Computed values

Crystal, System, Method, Remark, "log10 of the pseudo-first-order rate constant in s⁻¹ per free site, from the gas at 1 Torr and 25 °C", "log10 of the pseudo-first-order rate constant in s⁻¹ per free site, from the gas at 1 Torr and 250 °C", "log10 of the pseudo-first-order rate constant in s⁻¹ per free site, from the gas at 1 Torr and 600 °C", "log10 k (k in s⁻¹) at 25 °C, starting from the adsorbed state", "log10 k (k in s⁻¹) at 250 °C, starting from the adsorbed state", "log10 k (k in s⁻¹) at 600 °C, starting from the adsorbed state"
"H-terminated Si(100)-(2×1), one H per dimer atom", "etch step H2O2(g) → H2O (near the surface, with no covalent bond to it) + O (on its neighbour Si and the site's own Si), with the surface's Si-Si (the named bond) parted (the first reaction of H2O2 near the Si-Si back bond of (*Si)2SiF2; once the site has reacted with 1 HF), 1.18 nm² surface cell", transition-state theory on r2SCAN+rVV10, this method missed its lab check on barriers; another bond may react more easily, -0.4, 0.6, 1.4, 4.9, 7.9, 9.6